{"compound": "monoclinic sodium antimonite (NaSbO2)", "space_group": "C2/c", "system": "(110) facet, 9.2 Å thick film", "method": "PBEsol", "γ_surf [J/m^2]": 0.34}
{"compound": "(001)-oriented orthorhombic Fe2Ni3 surface", "space_group": "Immm", "system": "12.6 Å thick film", "method": "LDA", "remark": "doubtful: it includes the strain energy of another functional's geometry", "γ_surf [J/m^2]": 3.24}
{"compound": "(001)-oriented monoclinic Au3Cd2 surface", "space_group": "C2/m", "system": "14.2 Å thick film", "method": "PBE", "remark": "doubtful: it includes the strain energy of another functional's geometry", "γ_surf [J/m^2]": 0.63}
{"compound": "(110)-oriented chalcopyrite MgSnAs2 surface", "system": "10.8 Å thick film", "method": "LDA", "remark": "doubtful: it includes the strain energy of another functional's geometry", "γ_surf [J/m^2]": 0.72}
{"compound": "(100)-oriented beta-tin surface", "system": "11.9 Å thick film", "method": "PBEsol", "remark": "doubtful: it includes the strain energy of another functional's geometry", "γ_surf [J/m^2]": 0.54, "lab value": "Sn (I41/amd): mean surface energy = 0.685 J/m² (solid-vapour, at the melting point)"}
{"compound": "(10-10)-oriented hcp nickel surface", "system": "10.8 Å thick film", "method": "PBE", "γ_surf [J/m^2]": 1.96, "lab value": "Ni (Fm-3m): mean surface energy = 1.82 J/m²"}
{"compound": "(11-20)-oriented rhombohedral Ga3Al2P2As3 surface", "space_group": "R3m", "system": "8.0 Å thick film", "method": "PBE+D3", "remark": "doubtful: it includes the strain energy of another functional's geometry", "γ_surf [J/m^2]": 0.86}
{"compound": "(100)-oriented tetragonal Ba4Sr surface", "space_group": "I4/m", "system": "16.2 Å thick film", "method": "PBE", "remark": "doubtful: it includes the strain energy of another functional's geometry", "γ_surf [J/m^2]": 0.34}
{"compound": "(100)-oriented orthorhombic PbSn surface", "space_group": "Pmma", "system": "11.8 Å thick film", "method": "PBEsol", "γ_surf [J/m^2]": 0.52}
{"compound": "AlSb", "space_group": "F-43m", "system": "(110) surface, 10.9 Å film", "method": "r2SCAN", "γ_surf [J/m^2]": 0.66}
{"compound": "zinc-blende GaP", "space_group": "F-43m", "system": "(110) surface, 17.3 Å film", "method": "r2SCAN", "remark": "doubtful: it includes the strain energy of another functional's geometry", "γ_surf [J/m^2]": 0.91, "lab value": "surface energy = 0.94 J/m² ((110) face, fracture energy, fracture experiments)"}
{"compound": "(010)-oriented orthorhombic TiTaW2 surface", "space_group": "Cmm2", "system": "6.9 Å thick film", "method": "PET-OMAD-S (machine-learned potential)", "γ_surf [J/m^2]": 2.78}